Compound & Symmetry & Functional & Calculated bandgap energy [eV] \\
\hline
Pb$_2$EuAl$_3$O$_8$ (lead europium aluminum oxide) & Pn$\bar{3}$m, no. 224 & HSE & 2.74 \\